compound & symmetry & system & method & remark & result \\
\hline
α-Al$_2$O$_3$ & R$\bar{3}$c & Ge$_\text{Al}$–Hf$_\text{Al}$ center, charge -1, spin 1/2, about C3 symmetry, nucleus: O with 4 Al at 1.81 to 2.02 Å, 4.2 Å from the atom with the most spin, mean of 3 alike & DD-PBE0 on HSE06 geometries & - & isotropic ¹⁷O hyperfine coupling a -3.27 MHz; axial ¹⁷O hyperfine coupling b (A∥ = a + 2b) -0.43 MHz; net spin on the atom (in its Voronoi cell) 0.002 electrons \\
baddeleyite (ZrO$_2$) & - & Ga$_\text{Zr}$–V$_\text{O}$ center, charge +2, spin 1/2, on the O site with 3 Zr at a mean 2.09 Å, about C1 symmetry, nucleus: O with 1 Ga at 1.92 Å and 2 Zr at 2.07 to 2.20 Å, 2.57 Å from the atom with the most spin & DD-PBE0 on HSE06 geometries & - & isotropic ¹⁷O hyperfine coupling a -15.8 MHz; axial ¹⁷O hyperfine coupling b (A∥ = a + 2b) -13.2 MHz; quadrupole coupling eQVzz/h of ¹⁷O -3.40 MHz; net spin on the atom (in its Voronoi cell) 0.076 electrons \\
monoclinic HfO$_2$ & P2$_1$/c & La$_\text{Hf}$–La$_\text{Hf}$ center, charge -1, spin 1/2, about C1 symmetry, nucleus: O with 2 Hf at 2.15 to 2.16 Å and 1 La at 2.54 Å, with the most spin & hybrid DFT (HSE06) & this charge is never the stable one & isotropic ¹⁷O hyperfine coupling a -48.0 MHz; axial ¹⁷O hyperfine coupling b (A∥ = a + 2b) -122 MHz; quadrupole coupling eQVzz/h of ¹⁷O -14.3 MHz; field-gradient asymmetry η 0.31; net spin on the atom (in its Voronoi cell) 0.815 electrons; net s spin on the atom (in its PAW sphere) 0.012 electrons \\